DFT results

Formula  System  Functional  Remark  Induced OOP polarization at 1 MV/cm (dielectrically softer sense) [μC/cm2]  Volumetric energy storage density (ESD) at 1 MV/cm across the film thickness in the softer bias polarity [J/cm³]
Al-doped rutile TiO2 with 2 Al replacing Ti and 1 O vacancy per 16 formula units  lowest arrangement found, (100) film clamped to the lattice of RuO2, space group P1, the ideal rutile cell's axes, single domain at 0 K and fixed strain  GGA-PBEsol  the same calculation in r2SCAN+rVV10 missed its lab check; the rutile cell can't hold a distortion that may lower it; the cell is polar, so this may be a frozen ferroelectric's response; r2SCAN+rVV10 missed a lab check of how strain shifts anatase's soft mode; undoped rutile TiO2 comes out much too soft  6.49  3.20
SrTiO3 perovskite  (001) film at -1% biaxial strain, space group I4cm, pseudocubic axes a ≤ b, single domain at 0 K and fixed strain  GGA-PBEsol  the same calculation in r2SCAN+rVV10 missed its lab check; functionals disagree on how polar it is; seems to include a switch that may be irreversible; the cell is polar, so this may be a frozen ferroelectric's response; r2SCAN+rVV10 missed a lab check of how strain shifts anatase's soft mode; omits the quantum motion that keeps real SrTiO3 non-polar  43.14  3.08
La-doped rutile TiO2 with 2 La replacing Ti and 1 O vacancy per 8 formula units  lowest arrangement found, (001) film at +2% biaxial strain, space group P1, the ideal rutile cell's axes a ≤ b, single domain at 0 K and fixed strain  r2SCAN+rVV10 with PBEsol's Born charges and ε∞  this method missed its lab check; the rutile cell is partly reconstructed; r2SCAN+rVV10 missed a lab check of how strain shifts anatase's soft mode; undoped rutile TiO2 comes out much too soft  2.59  1.31
Ba-doped SrTiO3 perovskite (1 Ba replacing Sr per 4 f.u.)  (111) film at +2% biaxial strain, space group Pm, pseudocubic axes a ≤ b ≤ c, single domain at 0 K and fixed strain  GGA-PBEsol  the same calculation in r2SCAN+rVV10 missed its lab check; for one orientation of the dopants; the cell is polar, so this may be a frozen ferroelectric's response; r2SCAN+rVV10 missed a lab check of how strain shifts anatase's soft mode; omits the quantum motion that keeps real SrTiO3 non-polar  6.53  3.35
Al-doped rutile TiO2 with 2 Al replacing Ti and 1 O vacancy per 8 formula units  lowest arrangement found, (110) film clamped to the lattice of MoO2, space group P1, the ideal rutile cell's axes a ≤ b, single domain at 0 K and fixed strain  GGA-PBEsol  the same calculation in r2SCAN+rVV10 missed its lab check; the field probably drives it into or near another form; the cell is polar, so this may be a frozen ferroelectric's response; r2SCAN+rVV10 missed a lab check of how strain shifts anatase's soft mode; undoped rutile TiO2 comes out much too soft  13.40  7.91
SrTiO3 perovskite  (001) film clamped to the lattice of CaRuO3, space group I4cm, pseudocubic axes a ≤ b, single domain at 0 K and fixed strain  GGA-PBEsol  the same calculation in r2SCAN+rVV10 missed its lab check; the cell is polar, so this may be a frozen ferroelectric's response; r2SCAN+rVV10 missed a lab check of how strain shifts anatase's soft mode; omits the quantum motion that keeps real SrTiO3 non-polar  5.34  2.86
Al-doped rutile TiO2 with 2 Al replacing Ti and 1 O vacancy per 16 formula units  lowest arrangement found, (001) film at +1% biaxial strain, space group Cm, the ideal rutile cell's axes a ≤ b, single domain at 0 K and fixed strain  r2SCAN+rVV10 with PBEsol's Born charges and ε∞  this method missed its lab check; the rutile cell can't hold a distortion that may lower it; functionals disagree on whether it's polar; seems to include a switch that may be irreversible; the cell is polar, so this may be a frozen ferroelectric's response; r2SCAN+rVV10 missed a lab check of how strain shifts anatase's soft mode; undoped rutile TiO2 comes out much too soft  25.35  5.93